Calculated properties

- Sn5Se7 [C2/m], element: Sn: r2SCAN+rVV10 ¹¹⁹Sn IS range over all sites 1.84 mm/s, ΔE_Q(¹¹⁹Sn) 0.88 mm/s